Computed values

Task: estimate the PBE0-D3(BJ)//ωB97X-D3(BJ) result for gaseous MoCl5(SMe2) (name: pentachloro(dimethyl sulfide)molybdenum) (remark: not checked against measurements).
Answer: vertical ionization energy 8.60 eV, vertical electron affinity 3.51 eV, adiabatic electron affinity 3.79 eV and anion vertical detachment energy 3.94 eV

Task: estimate the CCSD(T)//ωB97X-D3(BJ) result for gaseous SnMe(OH)2 (name: dihydroxo(methyl)tin) (remark: not checked against measurements).
Answer: vertical ionization energy 8.15 eV, adiabatic ionization energy 7.21 eV, vertical electron affinity 1.73 eV, adiabatic electron affinity 2.35 eV and anion vertical detachment energy 2.82 eV

Task: estimate the ωB97M-V//ωB97X-D3(BJ) result for gaseous Zr(vinyl)4 (name: tetravinylzirconium) (remark: not checked against measurements).
Answer: vertical ionization energy 8.99 eV, adiabatic ionization energy (the cation is rearranged) 5.22 eV, adiabatic electron affinity 0.52 eV and anion vertical detachment energy 0.95 eV

Q: What does PBE0-D3(BJ)//ωB97X-D3(BJ) give for gaseous Cl2 (name: chlorine)?
A: The vertical ionization energy is 11.38 eV and the adiabatic ionization energy is 11.26 eV.

Q: What does CCSD(T)//ωB97X-D3(BJ) give for gaseous phenol?
A: The vertical ionization energy is 8.70 eV and the adiabatic ionization energy is 8.48 eV.

Q: What does B2GP-PLYP-D3(BJ)//ωB97X-D3(BJ) give for gaseous Lu(OH) (name: hydroxolutetium) (remark: not checked against measurements)?
A: The vertical ionization energy is 6.59 eV and the adiabatic ionization energy is 6.57 eV.

Q: What does PBE0-D3(BJ)//ωB97X-D3(BJ) give for gaseous WF3Cl3 (name: trichlorotrifluorotungsten) (remark: not checked against measurements)?
A: The vertical ionization energy is 11.51 eV, the adiabatic ionization energy is 10.68 eV, the vertical electron affinity is 3.58 eV, the adiabatic electron affinity is 3.83 eV and the anion vertical detachment energy is 4.12 eV.

Q: What does ωB97M-V//ωB97X-D3(BJ) give for gaseous AlF3(C2H4) (name: (ethylene)trifluoroaluminium) (remark: not checked against measurements)?
A: The vertical ionization energy is 12.39 eV, the adiabatic ionization energy (the cation is in loosely held pieces) is 10.53 eV, the adiabatic electron affinity (the anion is rearranged) is 1.35 eV and the anion vertical detachment energy (the anion is rearranged) is 2.73 eV.

Task: estimate the B2GP-PLYP-D3(BJ)//ωB97X-D3(BJ) result for gaseous MoCl4(NH2) (name: amidotetrachloromolybdenum) (remark: not checked against measurements).
Answer: vertical ionization energy 8.73 eV, adiabatic ionization energy 8.65 eV, vertical electron affinity 3.25 eV, adiabatic electron affinity 3.57 eV and anion vertical detachment energy 3.72 eV

Task: estimate the PBE0-D3(BJ)//ωB97X-D3(BJ) result for gaseous Si2Cl6 (name: hexachlorodisilane (HCDS)).
Answer: vertical ionization energy 10.35 eV and adiabatic ionization energy 9.63 eV

Task: estimate the PBE0-D3(BJ)//ωB97X-D3(BJ) result for gaseous SnH2(NCMe) (name: (acetonitrile)dihydridotin) (remark: not checked against measurements).
Answer: vertical ionization energy 7.45 eV, adiabatic ionization energy 6.96 eV, adiabatic electron affinity (the anion is in loosely held pieces) 1.09 eV and anion vertical detachment energy (the anion is in loosely held pieces) 1.67 eV

Q: What does B2GP-PLYP-D3(BJ)//ωB97X-D3(BJ) give for gaseous InF3(CO) (name: carbonyltrifluoroindium) (remark: not checked against measurements)?
A: The vertical ionization energy is 13.49 eV, the adiabatic ionization energy (the cation is rearranged) is 11.69 eV and the vertical electron affinity is 0.56 eV.

Q: What does PBE0-D3(BJ)//ωB97X-D3(BJ) give for gaseous Ru(C2Me2)(CO)3 (name: (2-butyne)tricarbonylruthenium) (remark: not checked against measurements)?
A: The vertical ionization energy is 8.55 eV, the adiabatic ionization energy is 7.37 eV, the vertical electron affinity is 0.75 eV, the adiabatic electron affinity is 1.26 eV and the anion vertical detachment energy is 1.68 eV.

Task: estimate the ωB97M-V//ωB97X-D3(BJ) result for gaseous ZrCl(NH2) (name: amidochlorozirconium) (remark: not checked against measurements; a ground state's spin is unsure).
Answer: vertical ionization energy 6.68 eV, adiabatic ionization energy 6.50 eV, vertical electron affinity 0.88 eV and adiabatic electron affinity 1.03 eV

Task: estimate the r²SCAN-D4//ωB97X-D3(BJ) result for gaseous SiMe2Br2 (name: dibromodimethylsilane) (remark: not checked against measurements; an electronic state is unsure).
Answer: vertical ionization energy 9.72 eV

Q: What does ωB97M-V//ωB97X-D3(BJ) give for gaseous GeH2(NH2) (name: amidodihydridogermanium) (remark: not checked against measurements)?
A: The vertical ionization energy is 7.78 eV, the adiabatic ionization energy is 6.81 eV, the vertical electron affinity is 0.62 eV, the adiabatic electron affinity is 1.40 eV and the anion vertical detachment energy is 2.17 eV.

Task: estimate the ωB97M-V//ωB97X-D3(BJ) result for gaseous OsMe4 (name: tetramethylosmium) (remark: not checked against measurements).
Answer: vertical ionization energy 7.27 eV, adiabatic ionization energy 7.18 eV and adiabatic electron affinity 0.32 eV

Task: estimate the CCSD(T)//ωB97X-D3(BJ) result for gaseous CH2F (name: fluoromethyl radical) (remark: not checked against measurements).
Answer: vertical ionization energy 9.46 eV and anion vertical detachment energy 0.99 eV

Q: What does PBE0-D3(BJ)//ωB97X-D3(BJ) give for gaseous [GaF3]2 (name: gallium trifluoride dimer)?
A: The vertical ionization energy is 13.90 eV.

Task: estimate the ωB97M-V//ωB97X-D3(BJ) result for gaseous TiFCl2 (name: dichlorofluorotitanium).
Answer: vertical ionization energy 9.59 eV

Task: estimate the r²SCAN-D4//ωB97X-D3(BJ) result for gaseous HfH3 (name: hafnium trihydride) (remark: not checked against measurements).
Answer: vertical ionization energy 7.91 eV, adiabatic ionization energy 7.45 eV and vertical electron affinity 0.52 eV

Task: estimate the B2GP-PLYP-D3(BJ)//ωB97X-D3(BJ) result for gaseous Sb(OEt) (name: ethoxoantimony) (remark: not checked against measurements).
Answer: vertical ionization energy 7.66 eV, adiabatic ionization energy 7.49 eV, vertical electron affinity 0.95 eV, adiabatic electron affinity 1.08 eV and anion vertical detachment energy 1.13 eV

Task: estimate the r²SCAN-D4//ωB97X-D3(BJ) result for gaseous VOF2 (name: difluorooxovanadium) (remark: not checked against measurements).
Answer: vertical ionization energy 10.39 eV, adiabatic ionization energy 10.02 eV, vertical electron affinity 1.52 eV, adiabatic electron affinity 1.93 eV and anion vertical detachment energy 2.39 eV

Task: estimate the r²SCAN-D4//ωB97X-D3(BJ) result for gaseous MnOF2 (name: difluorooxomanganese) (remark: not checked against measurements).
Answer: vertical ionization energy 11.12 eV, adiabatic ionization energy 10.94 eV, adiabatic electron affinity 2.54 eV and anion vertical detachment energy 3.34 eV